Simulation summary

MnKS$_2$ (C2/c) was studied in HSE06, where its calculated bandgap energy equals 1.52 eV.
Within HSE06, SrSmCuSe2S (Cmcm) (remark: 4f levels left out) is found to have a calculated bandgap energy of 1.83 eV.
Ce2 Cu1 S4 (P2₁/m, no. 11) was studied in HSE06, where its calculated bandgap energy equals 0.00 eV.
NpAgCsSe$_3$ (Cmcm) was studied in HSE06, where its calculated bandgap energy equals 1.62 eV.
Within HSE06, RuAs$_4$ (P-1) is found to have a calculated bandgap energy of 1.17 eV.
Within HSE06, AgTl$_2$F$_8$ (C2/m) is found to have a calculated bandgap energy of 2.56 eV.
Within HSE06, Be$_2$Na$_3$F$_8$ (R-3m) is found to have a calculated bandgap energy of 0.00 eV.
Within HSE06, C$_2$H$_3$N (P2$_1$/c) is found to have a calculated bandgap energy of 8.19 eV.
Within HSE06, CaMn$_2$P$_2$O$_8$ (C2/c) is found to have a calculated bandgap energy of 4.88 eV.
Mn$_5$Sb (Cmmm) was studied in r2SCAN, where its calculated bandgap energy equals 0.00 eV.
Within HSE06, MoTaBa$_2$O$_6$ (Fm-3m) is found to have a calculated bandgap energy of 1.58 eV.
In$_8$CuSc$_2$ (P4/mmm) was studied in r2SCAN, where its calculated bandgap energy equals 0.00 eV.